First-principles data

Compound; Symmetry; Case; Functional; Lowest plasmon energy for the most conductive or the average polarisation [eV]
δ-AuSn; P63/mmc; wavelength: 1550, thickness: 10; r2SCAN, for the best-conducting or the mean polarisation; 12.36